Computed values

Compound, Symmetry, Case, Method, Remark, Result
Ni, -, "(111)-oriented film, approximately 10 Å thick", GGA-PBEsol, -, N(E) within ~0.2 eV of E_F 1.722 states/eV per atom; spin polarization near the Fermi level -80.08 %; highest spin magnetic moment among all atomic sites 0.708 μ_B
Nb₂C (niobium carbide), "P-3m1, trigonal", -, GGA-PBEsol, -, N(E) within ~0.2 eV of E_F 0.483 states/eV per atom
BaCuCoAs2, I-4m2, -, PW91, -, N(E) within ~0.2 eV of E_F 0.814 states/eV per atom; spin polarization near the Fermi level -28.47 %; highest spin magnetic moment among all atomic sites 0.871 μ_B
Rh-Co compound RhCo, "P6₃/mmc, hexagonal", -, vdW-DF2, -, N(E) within ~0.2 eV of E_F 1.337 states/eV per atom; average electron speed at the Fermi level 3.151 10⁵ m/s; spin polarization near the Fermi level -31.82 %; highest spin magnetic moment among all atomic sites 1.801 μ_B
rhombohedral Bi, "R-3m, rhombohedral", "(0001) face, 11.5 Å thin film", DFT-LDA, "doubtful: the k-mesh, or the interpolation on it, may be too coarse", N(E) within ~0.2 eV of E_F 0.104 states/eV per atom
Mg2Sb3, P-3m1, -, GGA-PBE, -, N(E) within ~0.2 eV of E_F 0.342 states/eV per atom
Ti2AgZn, P4/mmm, "(110) surface, 8.0 Å film", DFT-LDA, -, N(E) within ~0.2 eV of E_F 1.456 states/eV per atom; spin polarization near the Fermi level 2.58 %; highest spin magnetic moment among all atomic sites 0.560 μ_B
AuCuSn2, -, "(10-10) film, about 8 Å thick, with In for the outermost Sn", PW91, -, N(E) within ~0.2 eV of E_F 0.361 states/eV per atom
WMn, Cmmm, "(010) surface, 6.4 Å film", GGA-PBEsol, -, N(E) within ~0.2 eV of E_F 1.129 states/eV per atom; spin polarization near the Fermi level 13.72 %; highest spin magnetic moment among all atomic sites 1.665 μ_B
ZrAlC₂ (zirconium aluminum carbide), "P4/mmm, tetragonal", "(110) face, 4.6 Å thin film", GGA-PBEsol, -, N(E) within ~0.2 eV of E_F 0.387 states/eV per atom
ZrTiN (zirconium titanium nitride), "Cmmm, orthorhombic", -, r2SCAN+SOC, -, N(E) within ~0.2 eV of E_F 0.484 states/eV per atom
hcp Ru, "P6₃/mmc, hexagonal", -, LDA+SOC, -, N(E) within ~0.2 eV of E_F 0.835 states/eV per atom; average electron speed at the Fermi level 6.291 10⁵ m/s
LaAl2Pb2, P-3m1, -, DFT-LDA, -, N(E) within ~0.2 eV of E_F 0.364 states/eV per atom
Al-Cu compound AlCu, -, "(100)-oriented film, ~9 Å thick, outermost Al replaced by Ni", GGA-PBEsol, -, N(E) within ~0.2 eV of E_F 0.504 states/eV per atom
fluorite-type AuIn₂, -, -, GGA-PBE, -, N(E) within ~0.2 eV of E_F 0.352 states/eV per atom; average electron speed at the Fermi level 11.55 10⁵ m/s
NiAl, R-3m, "(10-10) surface, 8.7 Å film", DFT-LDA, -, N(E) within ~0.2 eV of E_F 0.574 states/eV per atom
rammelsbergite (As₂Ni), -, "(010) face, 11.5 Å thin film", GGA-PBE, -, N(E) within ~0.2 eV of E_F 0.523 states/eV per atom
CoNiB₂ (cobalt nickel boride), "C2/m, monoclinic", -, GGA-PBEsol, -, N(E) within ~0.2 eV of E_F 0.478 states/eV per atom
Au-Ag compound AuAg, "R-3m, rhombohedral", -, GGA-PBEsol, -, N(E) within ~0.2 eV of E_F 0.292 states/eV per atom; average electron speed at the Fermi level 13.06 10⁵ m/s
ordered FeS₀.₅Se₀.₅, "P4mm, tetragonal", -, DFT-LDA, -, N(E) within ~0.2 eV of E_F 0.629 states/eV per atom; average electron speed at the Fermi level 2.737 10⁵ m/s
VTiSi2, Cmmm, -, DFT-LDA, "doubtful: the k-mesh, or the interpolation on it, may be too coarse", N(E) within ~0.2 eV of E_F 0.647 states/eV per atom
LaRhGe₃ (lanthanum rhodium germanide), "I4mm, tetragonal", "(100) face, 8.8 Å thin film", r2SCAN+rVV10, -, N(E) within ~0.2 eV of E_F 0.460 states/eV per atom
C49-Si₂Ti, -, -, WC, -, N(E) within ~0.2 eV of E_F 0.272 states/eV per atom
Ta-Cu compound TaCu, "R-3m, rhombohedral", "(11-20) face, 5.5 Å thin film", WC, doubtful, N(E) within ~0.2 eV of E_F 0.890 states/eV per atom
LiNiSSe, "P3m1, trigonal", -, GGA-PBEsol, -, N(E) within ~0.2 eV of E_F 0.645 states/eV per atom
CN₂Nb₂Ti, "P-3m1, trigonal", "(10-10) face, 5.4 Å thin film", GGA-PBE, -, N(E) within ~0.2 eV of E_F 0.533 states/eV per atom
CrFeTe2, P-3m1, "(10-10) surface, 6.9 Å film", GGA-PBE, -, N(E) within ~0.2 eV of E_F 0.889 states/eV per atom; spin polarization near the Fermi level -50.82 %; highest spin magnetic moment among all atomic sites 3.285 μ_B
Ti-Mo-Al compound Ti₂MoAl, "Fm-3m, cubic", -, GGA-PBEsol, -, N(E) within ~0.2 eV of E_F 0.708 states/eV per atom; average electron speed at the Fermi level 3.163 10⁵ m/s
CoSi2, -, "(110) film, about 9 Å thick", GGA-PBE, -, N(E) within ~0.2 eV of E_F 0.547 states/eV per atom
Cu-In compound CuIn₄, "Ccce, orthorhombic", "(110) face, 5.5 Å thin film", r2SCAN+rVV10, doubtful, N(E) within ~0.2 eV of E_F 0.495 states/eV per atom
B₂CLuNi₂, "I4/mmm, tetragonal", "(100) face, 3.4 Å thin film", r2SCAN meta-GGA, -, N(E) within ~0.2 eV of E_F 0.560 states/eV per atom
HfN, P63/mmc, "(10-10) surface, 10.8 Å film", PW91, -, N(E) within ~0.2 eV of E_F 0.362 states/eV per atom